HISS gives Li on Zn's site next to a vacancy of In in InGaZnO4 (P2/m) (with its cations ordered, on the In site with 6 O neighbours at a mean 2.19 Å, net spin 1 μB at charge -1 and 2 μB at charge -2, in a metastable form at charge -1) (remark: may be a broken-symmetry spin state; one charge is never the lowest (negative U); such values missed their lab check) a vertical PL energy, conduction band electron captured by the defect at q = -1 of 1.11 eV, a vertical photoionisation energy for electron release from charge state -2 of 3.81 eV, a vertical emission energy for radiative capture of a hole by the defect in charge state -2 of 0.24 eV and a Franck-Condon photoionization energy for hole release from charge -1 of 2.93 eV.
harmonic transition-state theory on optB88-vdW//rev-vdW-DF2 predicts that the reaction Ir(acac)3* → Ir(CH3C(O)CC(CH3)O)(acac)2* + H* on Ir(111) precovered with 15.5 Si per nm² (1.61 nm² cell, acac: acetylacetonate) (remark: the same calculation in rev-vdW-DF2 missed its lab check on clean surfaces' barriers) has a log10 of the forward rate coefficient in s⁻¹ at 200 °C of 5.9, a log10 of the forward rate coefficient in s⁻¹ at 300 °C of 6.7, a log10 of the forward rate coefficient in s⁻¹ at 400 °C of 7.2 and a log10 of the reaction probability per gas-surface collision at 300 °C of -5.2.
ωB97M(2)//PBE0-D3(BJ) gives gaseous [W(OEt)5]2 (remark: a ground state's spin is unsure) a relative singlet energy (triplet reference) of -33.2 kJ/mol.
ωB97M-V/C-PCM//B3LYP-D4 predicts that the aqueous-phase Si-Si bond-breaking reaction of OH⁻ with the Si(OH)-Si dimer of a nine-atom Si(100) cage saturated with hydrogen (a cluster model of silicon) (explicit solvation by 3 extra waters, 1 molar etchant, direct channel, not via an adduct) (remark: this method missed its lab check; the change with temperature is unreliable; a lower path may exist) has a log10 of the pseudo-first-order Eyring rate constant per bond in s⁻¹ at 80 °C and 1 mol/L etchant of 3.2.
r²SCAN+rVV10//rev-vdW-DF2 predicts that RhCl* + H* → Rh* + HCl* on RhAl(110) (mixed Al/Rh termination) (remark: the same calculation in rev-vdW-DF2 missed its lab check) has an ETS − EIS, with the reactants adsorbed separately as the initial state of 1.71 eV.
r²SCAN+rVV10 predicts that single Fe atom on freestanding graphene containing a V6 pore (one missing hexagon) (at its landing site) has a Bader effective charge of Fe, positive for electron loss of 1.01 e, a m_Hirshfeld(Fe) of 3.04 μ_B, a net spin moment of 2 μ_B and a shortest Fe–C interatomic distance of 1.91 Å.
r²SCAN+rVV10 gives wz-GaN with a cation-site In concentration of 16.7% (zero stress, one Ga40In8N48 SQS supercell, coherent switching path through the planar layered-hexagonal structure) (remark: this method missed its lab check; real films switch at far lower fields) an Ec (intrinsic, max. path slope, forward) of 38.1 MV/cm and an ideal coercive field from the steepest point of the switching energy profile, backward of 38.0 MV/cm.
harmonic transition-state theory on RPBE//rev-vdW-DF2 gives the dissociation step *SiHOH → *OH + *SiH on the (0001) facet of Ru (remark: a bond is so stretched that an adsorbate may be little more than its pieces; the barrier may be far too high, as the path may not begin at the reactant's lowest pose) a log10 of the forward rate coefficient in s⁻¹ at 200 °C of -4.8, a log10 of the forward rate coefficient in s⁻¹ at 300 °C of -1.9 and a log10 of the forward rate coefficient in s⁻¹ at 400 °C of 0.2.
PBEsol ΔSCF on r²SCAN+rVV10 geometries gives a C atom (in C4H12N2Sn; bonded to 3 H and N; one of 4 alike) of the adsorbed product of the step O-H* + O-Sn(NMe2)3* → (O)2Sn(NMe2)2* + HNMe2 (earlier: Sn(NMe2)4 binds at O-H and loses NMe2 as HNMe2) on amorphous SiO2 with 4.1 OH per nm² (coverage 0.69 per nm²) (remark: not checked against measurements; one small patch, and a learned potential made the glass; the surface is metastable, as it has a lower form; the product may have lower forms) a shift in C 1s binding energy from that of C bonded to 3 H and N in tetrakis(dimethylamido)tin(IV) vapour of 0.65 eV.
harmonic transition-state theory on rev-vdW-DF2 gives the reaction cyclo[C(CH2CH3)(SiH2)CHCHCHCH]* → (EtCp)* + SiH2* on Ni/Si-terminated NiSi(010) (axes b < a < c) (remark: this method missed its lab check on barriers) a log10 of the forward rate coefficient in s⁻¹ at 200 °C of 5.5, a log10 of the forward rate coefficient in s⁻¹ at 300 °C of 6.8, a log10 of the forward rate coefficient in s⁻¹ at 400 °C of 7.8 and a lg(k_rev/s⁻¹) at 300 °C, site-normalised, unit coverages of 2.5.
r²SCAN ΔSCF on r²SCAN+rVV10 geometries gives a C atom (bonded to 3 H and C) of intact adsorbed Si(nPr)(OMe)3 on hydroxylated m-HfO2(-111) slab with 2.3 singly coordinated and 2.3 bridge-bonded OH groups per nm² of surface (at a coverage of 0.76/nm²) (remark: not checked against measurements) a core-level C 1s binding-energy shift (relative to C bonded to 3 H and C in gaseous Si(nPr)(OMe)3) of -0.62 eV, an initial-state part of the C 1s shift (relative to C bonded to 3 H and C in gaseous Si(nPr)(OMe)3) of 0.28 eV and a final-state (screening) part of the C 1s shift (relative to C bonded to 3 H and C in gaseous Si(nPr)(OMe)3) of -0.90 eV.
HISS predicts that the Ni interstitial adjacent to a substitutional B atom in Si-I (spin-polarized, total moment 1 μB at charge state 0 and 0 μB at charge state -1) (remark: other motions may carry the capture; such barriers missed their lab check, and real ones can be far lower) has a Marcus-theory energy barrier to electron capture, initial charge 0 of 0.13 eV.
B2GP-PLYP-D3(BJ)//ωB97X-D3(BJ) gives the gas-phase ion-pair formation e⁻ + GeMe2I2 → GeMeI2⁻ + CH3⁺ + e⁻ (remark: not checked against measurements) a thermochemical onset at 0 K of 9.91 eV.
r²SCAN+rVV10 predicts that tetragonal (P42/nmc) Hf0.5Zr0.5O2 with Al on 3.12% of the cation sites, Sc on 3.12% of the cation sites and compensating vacancies on 1.56% of the O sites (stress-free, one quasi-random Hf15Zr15AlScO63 cell) (remark: the tetragonal cell is distorted, and is tetragonal only on average) has a mass density of 8.019 g/cm³ and an effective frequency of the polar lattice vibrations of 229 cm-1.
rev-vdW-DF2 gives the reaction 2 NiCp2(g) + SiHCl3(g) + 3 H2(g) → Ni2Si(s) + 4 CpH(g) + 3 HCl(g) (remark: this method missed its lab check, putting depositions too far uphill) a reaction energy without zero-point or thermal corrections of -1.23 eV, a free energy of reaction, ΔGr, at 200 °C and a partial pressure of 1 bar for each gas of -1.88 eV, a free energy of reaction, ΔGr, at 300 °C and a partial pressure of 1 bar for each gas of -2.07 eV and a free energy of reaction, ΔGr, at 400 °C and a partial pressure of 1 bar for each gas of -2.24 eV.
transition-state theory on rev-vdW-DF2//r²SCAN+rVV10 predicts that the reaction O-H* + MoO2(acac)2 → O-MoO(OH)(acac)2* (MoO2(acac)2 = bis(acetylacetonato)dioxomolybdenum) on amorphous TiO2 with 4.1 OH per nm² (1.46 nm² cell, gas at 10 Pa) (remark: this method missed its lab check on sticking probabilities; a higher saddle may lie on the way; a lower path may exist; a lower, reacted state exists; one patch of a glass that a learned potential made; with estimated vibrations) has a log10 of the first-order rate constant for reaction of the adsorbed species, in s⁻¹, at 250 °C of 1.3.